DFT results

| Compound | Symmetry | Case | Theory | Remark | Result |
|---|---|---|---|---|---|
| GaAs | F-43m | ordered alloy with Mn on 1 of 8 Ga sites, neutral Ga7MnAs8 cell of symmetry F-43m, in shear on (111) along [11-2], other stresses relaxed | DFT (PBEsol) | - | true shear stress at a shear strain of 21% 3.83 GPa; true shear stress at a shear strain of 24.5% 4.08 GPa; true shear stress at a shear strain of 28% 4.14 GPa; true shear stress at a shear strain of 28.9% 4.12 GPa; true shear stress at a shear strain of 29.8% 3.96 GPa; true shear stress at a shear strain of 31.5% 3.27 GPa |
| clean β-Mo₂N (001) surface | - | ordered monolayer of the amine C4H11N (R-NH2 → RNH2*, R = butyl), 5.54 molecules per nm², 1 per cell | BEEF-vdW on rev-vdW-DF2 geometries | not checked against measurements; r2SCAN+rVV10's magnetism here may be an artefact; the uncoated surface has a lower, rebuilt form | energy of reaction per attached molecule starting from the unfunctionalised substrate and the gas (negative if downhill) -0.88 eV |
| niobium in place of an tantalum atom in amorphous Ta₄₀W₃₅Si₂₅ | - | mean over sites | DFT (r2SCAN) | a learned potential made the glass | atoms-in-molecules (AIM) charge on Nb 0.78 e; Bader volume of Nb 14.3 Å3; magnetic moment per Nb atom 0 Bohr magnetons; distance between Nb and the closest atom 2.53 Å |
| wurtzite-structure Al₀.₆₇Sc₀.₃₃N containing 2.08 at.% magnesium and 2.08 at.% silicon relative to total cations | - | stress-free, one quasi-random Al30Sc16SiMgN48 cell, uniform polarization reversal through the layered hexagonal structure | HSE06 on r2SCAN+rVV10 geometries | not checked against measurements | energy barrier to polarisation reversal, ΔEb 82.6 meV per formula unit |